formula; space group; method; shear modulus of elasticity [GPa]; modulus of elasticity in tension [GPa]
Au4Ta3Sc3; P4/mmm; DFT-PBEsol; 48; 129
V3Ni2CuCa2O12; Iba2; r2SCAN+U; 51; 132
AgInSe2O8; C2/m; DFT-r2SCAN; 20; 52
Ba3Ti3H2O7; P4/mmm; DFT-r2SCAN; 90; 221